Simulation summary

SiH4 adsorbed on Co/Si-terminated CoSi(100) precovered with 3.4 CH2CHCH2 per nm² (1.17 nm² cell) was studied in rev-vdW-DF2 (remark: the layer rearranges into a higher form than its reference, and a lower one may exist; it may split as it lands), where its nearest-neighbour Si_ads–Co_surf distance equals 2.30 Å, its shortest adsorbate-surface Si-Si bond length equals 2.66 Å, its nearest-neighbour H_ads–Co_surf distance equals 1.50 Å and its longest Si–H bond in the adsorbed species equals 1.84 Å.